DFT results

AlRu (Pm-3m, no. 221), rhodium on the aluminum site, chemical-potential range limited by precipitation of the pure elements or by vacancies forming spontaneously, without other compounds as competing phases | PBEsol on r²SCAN geometries (remark: not checked against measurements) | dissolution energy of Rh from bulk Rh (Ru-rich): 0.94 eV | dissolution energy of Rh from bulk Rh (Al-rich): 2.20 eV
MgO (Fm-3m, no. 225), lithium–lithium complex (Li_Mg–Li_Mg), charge 0, spin 1, about D2h symmetry, nucleus: O with 5 Mg at 2.07 to 2.10 Å and 1 Li at 2.12 Å, 3.04 Å from the atom with the most spin, mean of 4 alike | r²SCAN on HSE06 geometries (remark: HSE06, which gave the structure, may spread the hole too far) | nuclear quadrupole coupling constant of ¹⁷O: -0.95 MHz | Voronoi spin population of the atom: 0.081 electrons
zinc-blende GaP, gallium self-interstitial, spin magnetic moments of 0 and 1 μB in charge states +3 and +2, respectively | r²SCAN (remark: one charge would lose its carrier to a band) | ΔQ in the one-dimensional configuration coordinate diagram (+3/+2): 0.97 amu^½ Å | largest single-atom relaxation between charge states +3 and +2: 0.05 Å
m-ZrO2, strontium–germanium complex (Sr_Zr–Ge_Zr), charge -2, atom: O with 1 Ge at 1.81 Å, 1 Zr at 2.10 Å and 1 Sr at 2.39 Å, 1.8 Å from the defect | r²SCAN | ground-state Bader charge of O: -1.32 e | Bader charge difference Δq of O (defective minus pristine crystal): -0.02 e
otherwise H-covered Si(110), band of the Si-H stretch of SiH bonded to Ge and two Si (one mode per cell) beside the reacting site before the step B2H6(g) → BH3* + BH3(g) (at two bonded surface atoms (bare Ge and bare Ge)), 1.3 nm² cell | rev-vdW-DF2 | band position (harmonic approximation): 2049 cm⁻¹
amorphous HfO2 layer between (001)-oriented TaN electrodes with an additional 4.8 oxygen atoms per square nanometre, added O atom (bonded to 1 Hf at 2.07 Å and 4 Ta at 2.16 to 2.64 Å; 0.9 Å outside the electrode's outer plane) at O on N's site (0.9 Å outside the electrode's outer plane) in a stack | r²SCAN ΔSCF (remark: atoms' shifts narrowly missed their lab check; one small model of the interface; the stack has a lower, rebuilt form; the shift's zero is unsure by a few tenths of an eV) | O 1s core-level shift relative to the mean binding energy 3 to 5.5 Å from the metal in defect-free amorphous HfO2: 0.03 eV
clean Cu2O(111), surface O atom (bonded to 3 Cu, and to Si of the adsorbate; 0.3 Å above the adsorbate-free surface's top heavy atom) beside reacted Si2Cl6 (split into Cl4Si2 (on Cu and O) and 2 × Cl (on Cu)), adsorbed at a surface density of 0.81 × 10¹⁴ per cm² | r²SCAN ΔSCF on r²SCAN+rVV10 geometries (remark: its lab check passed, but had no case like this; another termination may be more stable; the surface is metastable, as it has a lower form; other products may be lower) | initial-state part of BE(O 1s) − BE(substrate O 1s): -0.23 eV
[Mn(SO4)(OH)(H2O)4]− in water, distorted octahedral, sextet, ligand bound by 1 sulfuryl O; ligand, in any protonation state: sulfate | ωB97M-V/SMD//B3LYP-D4 with no outer waters | intrinsic atomic orbital (IAO) charge of the Mn atom: 1.43 e | sum of IAO partial charges over the atoms of the SO4 ligand: -1.70 e | mean net charge per inner-sphere water molecule in the intrinsic atomic orbital basis: 0.01 e | intrinsic atomic orbital (IAO) charge of the hydroxo ligand: -0.74 e | most positive H atomic charge (IAO): 0.428 e | spin population at the Mn center: 4.79
bixbyite In2O3 (Ia-3), Au on In's site, charge +1, spin 1/2, on the In site with 6 O at a mean 2.18 Å, about Ci symmetry, nucleus: In with 6 O at 2.13 to 2.23 Å, 3.87 Å from the atom with the most spin, mean of 2 alike | PBEsol on HSE06 geometries (remark: this charge is never the stable one; the sign means little, as η is near 1) | indium-115 quadrupole coupling constant eQV_zz/h: -106 MHz
Ge(100)-(2×1), with one Cl on each dimer atom, after adsorbing 0.8 O per nm², reaction O(g) → O(surface), 1.28 nm² cell | RPBE//r²SCAN+rVV10 (remark: r2SCAN+rVV10 missed its lab check on metals; a rebuilt layer, which a real surface needn't reach) | mean energy of reaction for building up this coverage from zero: -4.75 eV
clean Al(111) single-crystal surface, ordered monolayer of the amine C6H7N (R-NH2 → RNH2*, R = phenyl) | BEEF-vdW on rev-vdW-DF2 geometries (remark: not checked against measurements; a thicker slab binds a little more weakly; a small difference, which magnifies errors; at one density or more, not every molecule is bonded to the surface) | reaction energy per additional molecule as coverage goes from 3.63 to 4.15 nm⁻² (negative if favourable): -1.4 eV | reaction energy per additional molecule as coverage goes from 4.15 to 4.84 nm⁻² (negative if favourable): 0.2 eV
TiO2 (I4_1/amd, no. 141), anatase, [001] tension, other stress components zero | GGA-PBEsol | true tensile stress at 1% strain: 1.05 GPa | true tensile stress at 2.5% strain: 2.56 GPa | true tensile stress at 5% strain: 4.99 GPa | true tensile stress at 7.5% strain: 7.39 GPa | true tensile stress at 10% strain: 9.74 GPa | true tensile stress at 12.5% strain: 12.0 GPa
reaction Ir(MeCp)(cod)* + O* → Ir(MeCp)* + cyclo[CH(O)CH2CH2CHCHCH2CH2CH]* on Ir(100), cod: 1,5-cyclooctadiene | RPBE//rev-vdW-DF2 (remark: this method puts whole depositions too far uphill) | energy change of the surface reaction, each species adsorbed on its own: -2.05 eV
a bilayer of SnSSe (Se-Sn-S from the bottom) on ZrS2 in AbC AbC stacking, sites lettered from the bottom, anions in capitals, strained to a common lattice | DFT-LDA (remark: not checked against measurements) | calculated E_gap: 0.46 eV
clean GaN(10-10) surface, ordered monolayer of the amine C18H39N (R-NH2 → RNH2*, R = octadecyl), molecules packed at 2.43 per nm², 2 to a cell | r²SCAN+rVV10 on rev-vdW-DF2 geometries (remark: this kind of calculation missed its lab check; such changes were mostly too negative; protons moved, so the layer isn't quite the equation's product) | ΔΦ (vacuum level shift, no band bending): -0.49 eV
otherwise clean Si(001)-2×1, with its top layer of Ge, reaction GeCl3* → GeCl2* + Cl* (decomposition of an adsorbed fragment; the group's Cl moves to a surface Ge atom that is two bonds from its site, and its Ge atom bonds to a surface Ge atom that is two bonds from its site) at the two atoms of one dimer (Ge-GeCl3 and Ge-Cl), 2.36 nm² cell | transition-state theory on HSE06-D3(BJ)//r²SCAN+rVV10 (remark: r2SCAN+rVV10 missed its lab check on barriers; a state with two lone dangling bonds may have a lower, spin-polarized form; may be too high, as neighbouring dimers tilt alike at a saddle) | log10[k(400 °C)/s⁻¹]: 7.7 | log10[k(600 °C)/s⁻¹]: 8.9 | log10[k(800 °C)/s⁻¹]: 9.7 | log10[k(1000 °C)/s⁻¹]: 10.2